Computed values

InGaAs2 in Pmmn; GGA-PBEsol; electronic density of states near the Fermi level (within about 0.2 eV) 0.554 states/eV per atom
Al4Ba in I4/mmm, tetragonal; LAK; calculated bandgap 0.00 eV
PbBeAs2 in R3m, rhombohedral; PET-MAD-S 1.6 (machine-learned potential); bulk modulus B 57 GPa
Sc3GaIn2N6 in Cm, monoclinic, in the In2GaAl3N6 lattice; GGA-PBE; calculated bandgap 2.21 eV
AlCu9PtIr in Imm2, orthorhombic, -4.5% (001) biaxial strain; DFT-LDA; volume 11.5 Å³/atom
ZrTi3Si4 in Pmm2; r2SCAN meta-GGA; electronic density of states near the Fermi level (within about 0.2 eV) 0.420 states/eV per atom
PbSn2In3La2 in Pmmm, orthorhombic; GGA-PBE; ρ 7.898 g/cm^3; mean NN distance 3.368 Å; a 4.823 Å; b 4.895 Å; c-axis length 9.500 Å; mean bond length between the La site and its 12 nearest neighbours 3.411 Å
PdCa4O6 in R-3c, rhombohedral, -3.6% (0001) biaxial strain; LAK; volume 12.4 Å³/atom
ZrMg2SiO6 in R3, rhombohedral; MACE-MPA-0 (machine-learned potential); ΔH_f -2.98 eV per atom
body-centered cubic Ru; GGA-PBEsol; electronic density of states near the Fermi level (within about 0.2 eV) 1.893 states/eV per atom; ⟨v_F⟩ 3.779 10⁵ m/s; E − E_hcp 661.2 meV atom⁻¹
Ga2Ge2S5, two-dimensional (2D) nanosheet, in the Sc2Ge2S5 lattice; GGA-PBE (remark: doubtful: the gap is so narrow that the bands may be crossed or inverted); calculated bandgap 0.10 eV
MoZn3 in Pm-3m, on the lattice of TiZn3; r2SCAN meta-GGA; calculated bandgap 0.00 eV